Calculated properties

monoclinic HfO2 in P21/c, Ba on Hf's site next to interstitial Cu, charge 0, spin 1/2, about C1 symmetry, nucleus: Cu with 4 O at 1.90 to 1.93 Å and 2 Hf at 2.55 to 2.56 Å, part of the defect and with the most spin by DFT-HSE06 (remark: not checked against measurements) → quadrupole coupling eQVzz/h of ⁶³Cu 16.8 MHz, field-gradient asymmetry η 0.71